Calculated properties

Within PBEsol, Se substituting for O (site 1 of 3) in a sheet of AsO2 (1 in 16) (remark: doubtful) is found to have an ionization energy of 7.37 eV. A (100)-cut slab of KMnF₃ (potassium manganese fluoride) (around 9 Å in thickness) was studied in HSE06 (remark: not the ground state), where its ionization energy equals 5.53 eV. the rhombohedral Zn₃CdSe₂Te₂ (112̄0) surface in R3m, no. 160 (film thickness 10.5 Å) was studied in r2SCAN+D4, where its ionization energy equals 5.63 eV. Within r2SCAN+rVV10, an atomically thin sheet of rhombohedral Tl₂O (thallium(I) oxide) in R3̄m, no. 166 (number of layers: 2) is found to have an ionization energy of 4.94 eV. the trigonal GaBP₂ (112̄0) surface in P3m1, no. 156 (film thickness 5.2 Å) was studied in HSE06, where its ionization energy equals 5.73 eV. The (112̄0) surface of hexagonal TlBr (thallium bromide) in P6₃/mmc, no. 194 (film thickness 11.2 Å) was studied in HSE06, where its ionization energy equals 5.64 eV. Within HSEsol, the (110) surface of Sn4GeTe5 in I4 (13.9 Å film) (remark: doubtful: the k-mesh, or the interpolation on it, may be too coarse) is found to have an ionization energy of 4.72 eV. The (001) surface of Sr2Pb in Pnma (10.1 Å film) was studied in r2SCAN, where its ionization energy equals 2.64 eV. Within HSE06+D3, an atomically thin sheet of rhombohedral SiP (silicon phosphide) in R3̄m, no. 166 (number of layers: 3) is found to have an ionization energy of 5.68 eV. An atomically thin sheet of orthorhombic PbO (lead(II) oxide) in Pnma, no. 62 (number of layers: 2) was studied in BEEF-vdW, where its ionization energy equals 4.84 eV. Within r2SCAN, the trigonal Al₂AsSb (112̄0) surface in P3m1, no. 156 (film thickness 6.3 Å) is found to have an ionization energy of 5.37 eV. Within HSE06, the tetragonal BiBaS₂F (100) surface in P4/nmm, no. 129 (film thickness 8.4 Å) is found to have an ionization energy of 5.58 eV. the monoclinic Pb₅S₂SeTe₂ (010) surface in C2/m, no. 12 (film thickness 4.4 Å) was studied in PBEsol, where its ionization energy equals 4.62 eV. the rhombohedral InSbTe₂ (101̄0) surface in R3̄m, no. 166 (film thickness 7.7 Å) was studied in HISS, where its ionization energy equals 4.68 eV. Within HSE06, the (001) surface of cubic Y₂C (diyttrium carbide) in Fd3̄m, no. 227 (film thickness 5.1 Å) is found to have an ionization energy of 2.92 eV. The (110) surface of low-cristobalite AlPO4 in C2221 (10.2 Å film) was studied in PBEsol, where its ionization energy equals 8.16 eV.